Calculations on a free-standing 2D crystal of AlGa5Se6 (+1.5% biaxial strain in its plane) with HSE06@PBE yield a calculated energy gap of 2.4 eV.
With HSE06, we obtain for Li4ScNbN4 (P2/m) a calculated direct band gap of 1.935 eV.
With PBE, we obtain for NaAu3O2 (P-3m1) a C44 of -2.17 GPa.
With PBEsol, we obtain for V2Se5 (I4/mmm) (at 2 GPa) a lattice constant a of 6.364 Å, a lattice constant c of 11.07 Å, a D_calc of 3.678 g/cm³, an average nearest-neighbor distance of 2.274 Å, a min. Se–1NN distance of 2.218 Å and a d_max from Se to its first coordination shell of 2.316 Å.
With PBE, we obtain for SrCaSn2O6 (Fm-3m) (at 2.5 GPa) a calculated direct band gap of 1.775 eV.
With PBE, we obtain for WN2 (Fd-3m) (+1.5% uniaxial strain along [001]) a softest optical mode frequency at q = 0 (negative if unstable) of 78.56 cm^-1.
With PET-OMAD-S (machine-learned potential), we obtain for Cd6PAs3 (R-3m) a softest optical mode frequency at q = 0 (negative if unstable) of -56.53 cm^-1.
With PBE, we obtain for CdCuO2 (P-4m2) a θ_D from elastic constants of 326.3 K.
Calculations on MnS (P63/mmc) (on the lattice of MnSe) with PBEsol yield a largest local magnetic moment (spin contribution) of 4.096 Bohr magnetons. In the lab, unstrained MnS (α, Fm-3m) shows an ordered moment of 5 μB (for Mn, 4.2 K).
Calculations on In2Ga2SbBi3 (Pm) (-2.4% biaxial strain in the (001) plane) with MACE-MPA-0 (machine-learned potential) yield a strain-induced change in total energy of 2.730 meV/atom and a mean biaxial stress (tension positive) of -0.575 GPa.
With PET-OMat-S (machine-learned potential), we obtain for CoNiPBr (P3m1) an average volume per atom of 18 Å^3/atom.
Calculations on SnSi2O6 (C2) (on the lattice of TiSi2O6) with PBEsol (remark: doubtful) yield a harmonic mean of the directional hole effective masses of 3.039 m_0.